the gas-phase reaction Ti(nPr)(OMe)3 → TiH(OMe)3 + propene was studied in PBE0-D3(BJ) (remark: not checked against measurements), where its enthalpy of activation, ΔH‡, at T = 298 K for one step equals 144.2 kJ/mol and its single-step entropy of activation, ΔS‡, at 298 K and 1 bar equals -25 J/(mol K). Within PW6B95-D3(BJ)//ωB97X-D3(BJ), the gas-phase silylation ScCp2Cl + SiH4 → Sc(SiH3)Cp2 + HCl (remark: not checked against measurements; the saddle lies below the separated products) is found to have an enthalpic barrier at 298 K from infinitely separated reactants along the singlet reaction path of 149.4 kJ/mol. Within ωB97M(2)//PBE0-D3(BJ), the gas-phase reaction Ir(acac)3 + H2 → IrH(acac)2 + Hacac (acac: acetylacetonato) (remark: not checked against measurements; oxidative addition wasn't searched) is found to have an enthalpy of activation, ΔH‡, at T = 298 K for a single step, with separated reactants as the zero of enthalpy of 177.3 kJ/mol. the gas-phase reaction Si(NHEt)(OMe)3 → SiH(OMe)3 + HN=CHMe was studied in ωB97M(2)//PBE0-D3(BJ) (remark: not checked against measurements), where its enthalpy of activation, ΔH‡, at T = 298 K for one step equals 317.9 kJ/mol. Within CCSD(T)//ωB97X-D3(BJ), the gas-phase addition pathway from MoOF4 + H2 to MoH(OH)F4 (remark: not checked against measurements; its basis overbinds saddles with such heavy atoms, so the barrier is probably too low) is found to have an enthalpic barrier at 298 K from infinitely separated reactants along the singlet reaction path of 234.0 kJ/mol. the insertion reaction BBr3 + SiCl2 → BBr2SiBrCl2 in the gas phase was studied in PW6B95-D3(BJ)//ωB97X-D3(BJ) (remark: the same calculation in ωB97M-V missed its lab check on activation energies), where its enthalpic barrier at 298 K from infinitely separated reactants along the singlet reaction path equals -7.9 kJ/mol. the gas-phase reaction Al(dmap)Cl2 → Al(CH3N(CH2)CH3)Cl2 + CH3CHO (dmap: 1-dimethylamino-2-propoxide) was studied in optB88-vdW//PBE0-D3(BJ) (remark: the same calculation in ωB97M-V missed its lab check on main-group barriers; the saddle lies below the separated products), where its ΔH‡ at 298 K for one step equals 237.7 kJ/mol. Within CCSD(T)//PBE0-D3(BJ), the gas-phase reaction TeHCl → Te + HCl (remark: not checked against measurements; the products need a change of spin) is found to have an enthalpy of activation, ΔH‡, at T = 298 K for one step of 159.6 kJ/mol. Within rev-vdW-DF2//PBE0-D3(BJ), the gas-phase reaction Al(CH3)2Br → Al(CH2)Br + CH4 (remark: the same calculation in ωB97M-V missed its lab check on main-group barriers) is found to have a ΔH‡ at 298 K for one step of 301.4 kJ/mol. the gas-phase abstraction MoOCl3 + H → MoOCl2 + HCl was studied in PW6B95-D3(BJ)//ωB97X-D3(BJ) (remark: the same calculation in ωB97M-V missed its lab check on activation energies), where its TS enthalpy relative to isolated reactants (triplet surface, T = 298 K) equals 11.1 kJ/mol. the gas-phase protolysis SiH3N(CH3)2 + HCOOH → SiH3OCHO + HN(CH3)2 was studied in CCSD(T)//ωB97X-D3(BJ) (remark: the same calculation in ωB97M-V missed its lab check on activation energies), where its enthalpic barrier at 298 K from infinitely separated reactants along the singlet reaction path equals -27.1 kJ/mol. the gas-phase reaction TiCl3(NEt2) → TiHCl3 + EtN=CHMe was studied in ωB97M-V//PBE0-D3(BJ) (remark: not checked against measurements; the saddle lies below the separated products), where its enthalpy of activation, ΔH‡, at T = 298 K for one step equals 189.3 kJ/mol, its one-step Gibbs energy of the transition state relative to the reactants at 298 K and 1 bar equals 193 kJ/mol, its one-step Gibbs energy of the transition state relative to the reactants at 500 K and 1 bar equals 194 kJ/mol and its one-step Gibbs energy of the transition state relative to the reactants at 700 K and 1 bar equals 195 kJ/mol. the gas-phase reaction SiMe3(NHSiMe3) + HF → SiMe2F(NHSiMe3) + CH4 was studied in PBE0-D3(BJ) (remark: not checked against measurements; the barrier from the reactants' complex may be much higher), where its enthalpy of activation, ΔH‡, at T = 298 K for a single step, with separated reactants as the zero of enthalpy equals 118.3 kJ/mol and its activation entropy ΔS‡ at 298 K and 1 bar, elementary step, referenced to the isolated reactants equals -156 J/(mol K). Within PW6B95-D3(BJ)//ωB97X-D3(BJ), the gas-phase reaction WCl5 + Si(OH)(CH3)(OSiH3)2 → W(OSi(CH3)(OSiH3)2)Cl4 + HCl (second reactant: a molecular model of a silanol beside a methyl; surface modeled: a low-k organosilicate) (remark: not checked against measurements; strong spin-orbit coupling is left out) is found to have a 298 K activation enthalpy for the doublet channel measured from the separated-reactant asymptote of -28.3 kJ/mol. Within r²SCAN-D4//ωB97X-D3(BJ), the vapor-phase conversion of ZrCl4 and SiH2Cl2 into ZrHCl3 and SiHCl3 by exchange of ligands (remark: not checked against measurements; the saddle lies below the separated products; a lower saddle may exist) is found to have an enthalpic barrier at 298 K from infinitely separated reactants along the singlet reaction path of 96.0 kJ/mol. the gas-phase reaction Ni(EtCp)2 + NH3 → Ni(EtCp)(NH2) + EtCpH was studied in r²SCAN-D4//PBE0-D3(BJ) (remark: not checked against measurements; the saddle lies below the separated products; the barrier from the reactants' complex may be much higher), where its enthalpy of activation, ΔH‡, at T = 298 K for a single step, with separated reactants as the zero of enthalpy equals 113.5 kJ/mol. Within ωB97M-V//PBE0-D3(BJ), the gas-phase reaction Lu(OMe)3 → LuH(OMe)2 + HCHO (remark: not checked against measurements; the saddle lies below the separated products) is found to have an enthalpy of activation, ΔH‡, at T = 298 K for one step of 163.3 kJ/mol, a one-step Gibbs energy of the transition state relative to the reactants at 298 K and 1 bar of 169 kJ/mol, a one-step Gibbs energy of the transition state relative to the reactants at 500 K and 1 bar of 172 kJ/mol and a one-step Gibbs energy of the transition state relative to the reactants at 700 K and 1 bar of 174 kJ/mol. the gas-phase reaction TiI4 + HF → TiFI3 + HI was studied in PBE0-D3(BJ) (remark: not checked against measurements; the barrier from the reactants' complex may be much higher), where its enthalpy of activation, ΔH‡, at T = 298 K for a single step, with separated reactants as the zero of enthalpy equals 30.9 kJ/mol and its activation entropy ΔS‡ at 298 K and 1 bar, elementary step, referenced to the isolated reactants equals -124 J/(mol K). the gas-phase reaction HF + SiH3OSiOSiH3 → SiHF(OSiH3)2 (second reactant: a molecular model of a twofold Si, which is a silylene; surface modeled: silica) was studied in CCSD(T)//ωB97X-D3(BJ) (remark: not checked against measurements), where its enthalpic barrier at 298 K from infinitely separated reactants along the singlet reaction path equals 69.8 kJ/mol. Within ωB97M(2)//PBE0-D3(BJ), the gas-phase reaction RhF3 + H2 → RhHF2 + HF (remark: not checked against measurements; oxidative addition wasn't searched) is found to have an enthalpy of activation, ΔH‡, at T = 298 K for a single step, with separated reactants as the zero of enthalpy of 31.5 kJ/mol. Within r²SCAN-D4//ωB97X-D3(BJ), the gas-phase oxidative addition Ru(Me-amd)2(CO) + NH3 → RuH(Me-amd)2(NH2)(CO) (Me-amd: N,N'-dimethylacetamidinate) (remark: the same calculation in ωB97M-V missed its lab check on activation energies) is found to have an enthalpic barrier at 298 K from infinitely separated reactants along the singlet reaction path of 60.3 kJ/mol. the gas-phase ligand exchange SiH3N(CH3)2 + AlH3 → SiH4 + AlH2(N(CH3)2) was studied in CCSD(T)//ωB97X-D3(BJ) (remark: not checked against measurements), where its enthalpic barrier at 298 K from infinitely separated reactants along the singlet reaction path equals -45.3 kJ/mol. Within CCSD(T)//ωB97X-D3(BJ), the gas-phase reaction HN(CH3)2 + SiH(NH2)3 → H2 + Si(NH2)3(N(CH3)2) (second reactant: a molecular model of a hydride on nitride; surface modeled: silicon nitride) (remark: not checked against measurements) is found to have an enthalpic barrier at 298 K from infinitely separated reactants along the singlet reaction path of 111.5 kJ/mol. Within PW6B95-D3(BJ)//ωB97X-D3(BJ), the gas-phase reaction Hf(CH3O)3Cp + SiH(NH2)3 → HfH(CH3O)3 + Si(NH2)3(cyclo[CHCHCHCHCH]) (second reactant: a molecular model of a hydride on nitride; surface modeled: silicon nitride) (remark: not checked against measurements; the saddle lies below the separated products; another of the model's groups binds in the highest saddle, which may lie too low) is found to have an enthalpic barrier at 298 K from infinitely separated reactants along the singlet reaction path of 93.4 kJ/mol. the gas-phase reaction Ta(NMe2)5 + NH3 → Ta(NH2)(NMe2)4 + HNMe2 was studied in r²SCAN-D4//PBE0-D3(BJ) (remark: not checked against measurements; the barrier from the reactants' complex may be much higher), where its enthalpy of activation, ΔH‡, at T = 298 K for a single step, with separated reactants as the zero of enthalpy equals 16.3 kJ/mol. Within r²SCAN-D4//ωB97X-D3(BJ), the gas-phase ligand exchange TiI4 + SiH(CH3)3 → TiHI3 + SiI(CH3)3 (remark: not checked against measurements) is found to have an enthalpic barrier at 298 K from infinitely separated reactants along the singlet reaction path of 93.4 kJ/mol. the gas-phase addition pathway from MoO2Cl2 + HCl to MoO(OH)Cl3 was studied in PW6B95-D3(BJ)//ωB97X-D3(BJ) (remark: not checked against measurements; part of the path wasn't followed, so the barrier may be higher), where its enthalpic barrier at 298 K from infinitely separated reactants along the singlet reaction path equals 60.0 kJ/mol. the gas-phase ligand exchange MoO2(acac)2 + AlH3 → MoH(O)2(acac) + AlH2(acac) (acac: acetylacetonate) was studied in PW6B95-D3(BJ)//ωB97X-D3(BJ) (remark: not checked against measurements), where its enthalpic barrier at 298 K from infinitely separated reactants along the singlet reaction path equals -73.7 kJ/mol. Within r²SCAN-D4//PBE0-D3(BJ), the gas-phase reaction Mo(CH2CHCH2)4 → Mo(CH2CHCH2)2(CH2CHCH) + CH3CHCH2 (remark: the same calculation in ωB97M-V missed its lab check on main-group barriers) is found to have a ΔH‡ at 298 K for one step of 220.5 kJ/mol. the gas-phase reaction AlH(CH3)2 + N2H4 → AlH(NH2NH)(CH3) + CH4 was studied in r²SCAN-D4//ωB97X-D3(BJ) (remark: the same calculation in ωB97M-V missed its lab check on activation energies), where its enthalpic barrier at 298 K from infinitely separated reactants along the singlet reaction path equals -6.9 kJ/mol. the gas-phase reaction Ti(CH3CH(CH3)O)4 → Ti(CH3CH(CH2)O)(CH3CH(CH3)O)2 + CH3CH(CH3)OH was studied in ωB97M-V//PBE0-D3(BJ) (remark: this method missed its lab check on main-group barriers; the saddle lies below the separated products), where its ΔH‡ at 298 K for one step equals 201.4 kJ/mol. Within PBE0-D3(BJ)//ωB97X-D3(BJ), the vapor-phase conversion of CuCl and N2O to CuOCl and N2 via oxygen transfer (remark: the same calculation in ωB97M-V missed its lab check on activation energies; spin-contaminated) is found to have an enthalpic barrier at 298 K from infinitely separated reactants along the singlet reaction path of 95.5 kJ/mol.